DFT results

When Sc2Zr3Co2 (C2/m) is calculated with DFT-LDA, the density of states N(E) averaged over approximately EF ± 0.2 eV is 1.176 states/eV per atom.

We ran r2SCAN+rVV10 on Cr2PdTe6 (P-31m) and found that its density of states N(E) averaged over approximately EF ± 0.2 eV is 0.378 states/eV per atom, its electron spin polarization in an energy window around EF is 20.65 % and its highest spin magnetic moment among all atomic sites is 3.104 Bohr magnetons.

When Zr6InSi (P-6m2) is calculated with optB88-vdW, the density of states N(E) averaged over approximately EF ± 0.2 eV is 0.670 states/eV per atom.

When B2 CaCd is calculated with rVV10, the density of states N(E) averaged over approximately EF ± 0.2 eV is 0.672 states/eV per atom and the ⟨vF⟩ is 6.772 10⁵ m/s.